Calculated properties

r2SCAN, against HSE06's band edges gives Sb on Te's site in MgZn2BeTe4 (Pc) a Sb acceptor level above the valence band maximum of 0.78 eV and a min(ET − EV, EC − ET) for the deepest defect level of 0.78 eV.